Simulation summary

crystal  symmetry  system  functional  result
AgZn2AlTe4  I-42m, no. 121  pressurized to 1.5 GPa  HSEsol  lowest ω_opt(Γ) (< 0 if imaginary) 42.58 cm⁻¹
CdHgS2  C2  -  DFT (PBEsol)  lowest ω_opt(Γ) (< 0 if imaginary) 31.74 cm⁻¹
Lu2Ga2P2SbAs  P2  -  HSE06 hybrid DFT  lowest ω_opt(Γ) (< 0 if imaginary) 27.63 cm⁻¹
indium(III) telluride (In2Te3)  P21/m, no. 11  constrained to the Sc2Te3 lattice  DFT (PBEsol)  lowest ω_opt(Γ) (< 0 if imaginary) 23.89 cm⁻¹
AgSnGaF6  P312, no. 149  pressurized to 5 GPa  DFT (PBEsol)  lowest ω_opt(Γ) (< 0 if imaginary) -76.59 cm⁻¹; mean high-frequency relative permittivity 3.319; n∞ (orientational average) 1.822; optical birefringence (extraordinary minus ordinary) -0.033
MgZn5Se4Te2  P3m1, no. 156  -  r2SCAN meta-GGA  lowest ω_opt(Γ) (< 0 if imaginary) 26.74 cm⁻¹
barium aluminum tantalate (Ba2AlTaO6)  Fm-3m, no. 225  ε_[001] = +0.5%, uniaxial  r2SCAN meta-GGA  lowest ω_opt(Γ) (< 0 if imaginary) 139.5 cm⁻¹; average κL at 300 K 8.442 W/m·K; κ_lat ⊥ c at 300 K 8.551 W/m·K; κL along the c axis at 300 K 8.223 W/m·K; average κL at 300 K (isotopically pure) 8.475 W/m·K
beta-WB  Cmcm  -2.4% uniaxial strain along [010]  PET-OMat-S (machine-learned potential)  lowest ω_opt(Γ) (< 0 if imaginary) 154.2 cm⁻¹
CsNaCl2  P4/nmm  -  DFT-LDA  lowest ω_opt(Γ) (< 0 if imaginary) 27.79 cm⁻¹
WMoSi2C4  P3m1, no. 156  ε_[0001] = +1%, uniaxial  r2SCAN meta-GGA  lowest ω_opt(Γ) (< 0 if imaginary) 77.97 cm⁻¹
MgCd2ZnS4  Pm, no. 6  -  DFT (PBEsol)  lowest ω_opt(Γ) (< 0 if imaginary) 42.05 cm⁻¹; mean high-frequency relative permittivity 5.566; n∞ (orientational average) 2.359
Cd4Zn2SeS3Te2  C2, no. 5  -  revPBE0  lowest ω_opt(Γ) (< 0 if imaginary) 40.42 cm⁻¹
NbIrCo  P63/mmc, no. 194  ε_[11-20] = +1.2%, uniaxial  PET-OMat-S (machine-learned potential)  lowest ω_opt(Γ) (< 0 if imaginary) 94.37 cm⁻¹
Eu2O2Se  P-3m1, no. 164  ε_[11-20] = -3%, uniaxial  SevenNet-l3i5 (machine-learned potential)  lowest ω_opt(Γ) (< 0 if imaginary) 88.54 cm⁻¹
ScSnTe  P4/nmm  at 1 GPa  PET-OMat-S (machine-learned potential)  lowest ω_opt(Γ) (< 0 if imaginary) 34.28 cm⁻¹
magnesium hexafluorotitanate (MgTiF6)  Fm-3m, no. 225  -  DFT-LDA  lowest ω_opt(Γ) (< 0 if imaginary) 26.88 cm⁻¹
Mg4Zn2S4TeSe  Cm, no. 8  +4.5% shear, axes [001] and [010]  DFT (PBEsol)  lowest ω_opt(Γ) (< 0 if imaginary) 56.65 cm⁻¹
Co8Sn  I4/mmm, no. 139  -  r2SCAN meta-GGA  lowest ω_opt(Γ) (< 0 if imaginary) 119.9 cm⁻¹
AlB3P3As  Pm, no. 6  -  SG4  lowest ω_opt(Γ) (< 0 if imaginary) 22.06 cm⁻¹
V5Ru  Cmmm, no. 65  -1.5% (100) biaxial strain  HSE06 hybrid DFT  lowest ω_opt(Γ) (< 0 if imaginary) 205.5 cm⁻¹
Cu2InGaS4  I-4, no. 82  +5.4% shear, axes [001] and [110]  HSE06 hybrid DFT  lowest ω_opt(Γ) (< 0 if imaginary) 74.17 cm⁻¹
AgCu2Sn2  P-6m2  -  HSE12s  lowest ω_opt(Γ) (< 0 if imaginary) -47.17 cm⁻¹
Cu3Au-type TiPt3  -  ε_[111] = +2%, uniaxial  HSE06 hybrid DFT  lowest ω_opt(Γ) (< 0 if imaginary) 88.46 cm⁻¹
W4Nb7Mo  I4/mmm, no. 139  constrained to the Ta4Nb7Mo lattice  DFT (PBEsol)  lowest ω_opt(Γ) (< 0 if imaginary) 63.91 cm⁻¹